[PW91] KMgBi [P4/nmm]: shear modulus (Hill average) = 12.99 GPa, Young's modulus (Hill average) = 32.24 GPa, elastic constant C11 = 48.63 GPa, elastic constant C12 = 6.64 GPa, elastic constant C13 = 11.41 GPa